2H-Si0.5Ge0.5 was studied in PBE (remark: doubtful: it includes the strain energy of another functional's geometry), where its relative energy vs. the Cm polymorph equals 5.89 meV/atom.

ordered Si0.5Sn0.5 [P63mc] was studied in PBE, where its relative energy vs. the Cm polymorph equals 36.74 meV/atom.

beta-carborundum was studied in RPBE+D3, where its relative energy vs. the Cm polymorph equals -705.1 meV/atom.

Within LDA, ordered Mg0.5Zn0.5O [R-3m] is found to have a relative energy vs. the Cm polymorph of -16.72 meV/atom.